DFT results

γ-indium(II) selenide [R3m], boron substitutional on selenium (B_{Se}), Wyckoff 3a site, 3-fold coordinated by In, mean neighbour distance 2.65 Å by r2SCAN+rVV10 => distance from the B atom to its nearest neighbour, In (charge 0) 2.25 Å, displacement of the B atom from the lattice site (charge 0) 1.57 Å, distance from the B atom to its nearest neighbour, In (charge -1) 2.22 Å, displacement of the B atom from the lattice site (charge -1) 1.47 Å